Simulation summary

Within BEEF-vdW on rescaled rev-vdW-DF2 geometries, P substituting for one Rh atom 2.2 Å beneath the stepped Rh(211) surface (remark: the same calculation in rev-vdW-DF2 missed its lab check on pure metals) is found to have a substitution energy (P taken from gaseous PH3 minus 3/2 H2, Rh returned to solid Rh) of -0.71 eV and a segregation energy (from the like site 4.5 Å deep, negative if this site is favored) of -0.47 eV.
The reaction CoCp(CO)2 → Co(C5H5)(CO)* + CO (CoCp(CO)2 = dicarbonyl(cyclopentadienyl)cobalt) on methylated amorphous SiO2 (a model of SiOCH), with 2.8 Si-CH3 and 1.4 OH per nm² (1.45 nm² cell, gas at 10 Pa) was studied in transition-state theory on optB88-vdW//r²SCAN+rVV10 (remark: r2SCAN+rVV10 missed its lab check on sticking probabilities; one patch of a glass that a learned potential made; the slab may have a lower form; with estimated vibrations), where its log10 of the net rate per site in s⁻¹, ignoring competing reactions (150 °C) equals -15.9, its log10 of the net rate per site in s⁻¹, ignoring competing reactions (250 °C) equals -12.5, its log10 of the net rate per site in s⁻¹, ignoring competing reactions (350 °C) equals -10.3 and its log10 of the net rate per site in s⁻¹, ignoring competing reactions (450 °C) equals -8.7.
The reaction Si-O + HF → Si-F + H-O of one molecule with one Si-O bond in SiOₓ glass (x = 1.75, simulated as Si₄₀O₇₀) (at one 1.62 Å bond picked as typical, with the attacked Si bonded to 4 O, and the leaving O to 2 Si at an angle of 125° to the bond) was studied in r²SCAN+rVV10 (remark: barely checked against measurements; the glass is a bond-switching model; probably about 0.2 eV too low, to judge by coupled cluster on molecules; the attacked bond doesn't fully break), where its transition-state energy (relative to the free gas and the empty glass) equals 0.83 eV and its activation barrier (from the molecule's lowest state beside the bond) equals 1.31 eV.
neutral loss of OH on electron ionization of gaseous Ti(OH)₄ (products: Ti(OH)₃⁺ + OH + 2 e⁻) was studied in ωB97M-V//ωB97X-D3(BJ) (remark: not checked against measurements), where its thermochemical threshold energy at 0 K equals 11.81 eV.
A C atom (bonded to 2 O and C) of intact adsorbed tBuCOOH on amorphous HfO2 with 6.7 OH per nm² (coverage 0.84 per nm²) was studied in PBEsol ΔSCF on r²SCAN+rVV10 geometries (remark: its lab check passed, but had no case like this; one small patch, and a learned potential made the glass; at best metastable, as a reacted form is lower; less sure, as electrons probably drifted into a level that the hole pulls down), where its core-level C 1s binding energy (from the vacuum level of the adsorbate-free surface, calibrated to one measured line) equals 293.34 eV.
Si-Sn bond breaking by HF(aq) in SiGeSn modeled as a SiH₂(OH)-SnH₃ cluster (3 further explicit waters, etchant at 1 mol/L, associative path) was studied in DLPNO-CCSD(T)/CBS//B3LYP-D4 plus ωB97M-V/SMD solvation (remark: this method missed its lab check), where its Gibbs energy of the reactant complex relative to the separated reactants (25 °C) equals 25.1 kJ/mol, its Gibbs energy of the first intermediate relative to the separated reactants (adduct, 25 °C) equals 71.0 kJ/mol, its Gibbs energy of the second intermediate relative to the separated reactants (adduct, 25 °C) equals 13.0 kJ/mol, its Gibbs energy of the third transition state relative to the separated reactants (Si-Sn breaks and H transfer, 25 °C) equals 47.0 kJ/mol, its Gibbs energy of the third intermediate relative to the separated reactants (with the bond broken and a new group on the center, 25 °C) equals 24.6 kJ/mol and its Gibbs energy of the fourth transition state relative to the separated reactants (H transfer, 25 °C) equals 31.4 kJ/mol.
the gas-phase reaction Zn(OEt)2 → ZnH(OEt) + MeCHO was studied in PBE0-D3(BJ) (remark: not checked against measurements), where its reaction enthalpy at 298 K equals 85.1 kJ/mol and its reaction entropy at 298 K and 1 bar equals 174 J/(mol K).
An O atom (bonded to 1 In, 2 Ga and 1 Zn; 2.80 Å from the defect) at an O vacancy holding one H (charge +1; as H on metal; the missing O was bonded to 2 Ga and 1 Zn; nearest metals Ga at 1.8 Å, Zn at 2.0 Å, Ga at 2.8 Å, In at 2.9 Å and In at 3.4 Å) in a-InGaZnO₄ was studied in LAK on r²SCAN geometries (remark: such values missed their lab check; a learned potential made the glass; includes a lasting rearrangement of the glass), where its quadrupole coupling C_Q of ¹⁷O equals 2.52 MHz.
Within RPBE//r²SCAN+rVV10, the reaction Li* + PMe3(g) → Li(PMe3)* at a top Li atom (originally bonded to 5 F) on (100) LiF (1.18 nm² cell) (remark: not checked against measurements) is found to have a reaction energy of the ligand's uptake of 0.14 eV.
Within PW6B95-D3(BJ)//ωB97X-D3(BJ), the oxidative addition reaction IrCl₃ + H₂ → IrH₂Cl₃ in the gas phase (remark: the same calculation in ωB97M-V missed its lab check on transition metals' reaction enthalpies; a species has a lower, rearranged form; strong spin-orbit coupling is left out) is found to have a reaction enthalpy at 298 K of -45.0 kJ/mol.
the reaction MoCp2Cl2* + O* → Mo(cyclo[CCHCHCHCH])CpCl2* + OH* on Mo(110) was studied in harmonic transition-state theory on RPBE//rev-vdW-DF2 (remark: the path may rise further; the barrier may be far too high, as the path may not begin at the reactant's lowest pose; only an estimate, as no saddle converged; further bonds break past the saddle), where its log10 of the forward rate constant in s⁻¹ (200 °C, per site at unit coverages) equals 7.1, its log10 of the forward rate constant in s⁻¹ (300 °C, per site at unit coverages) equals 8.0, its log10 of the forward rate constant in s⁻¹ (400 °C, per site at unit coverages) equals 8.7 and its log10 of the backward rate constant in s⁻¹ (300 °C, per site at unit coverages) equals -9.1.
Within DFT (r2SCAN), the 14 Zn atoms in amorphous mixed oxide of indium, gallium and zinc in the atomic proportions 2:2:1 (defect-free, quenched sample 7) (remark: not checked against measurements; a learned potential made the glass) is found to have a standard deviation over atoms of the initial-state Zn 1s shift of 0.28 eV, a lowest initial-state Zn 1s binding-energy shift (relative to their mean) of -0.47 eV and a highest initial-state Zn 1s binding-energy shift (relative to their mean) of 0.47 eV.